Computed values

crystal; case; functional; remark; transition level above valence band of Si0.75Ge0.25 (0/-1) [eV]
a Ge vacancy near the interface of SiO2 on Si0.75Ge0.25(110) strained to Si; 4.8 Å into the Si0.75Ge0.25 from interface 1, at a site bonded to 1 Ge + 3 Si; HISS; "one site in one model; a nearby site is lower; a lower state of another sort isn't counted; the carrier is trapped on other atoms nearby; the same calculation in HSE06 missed its lab check"; 0.67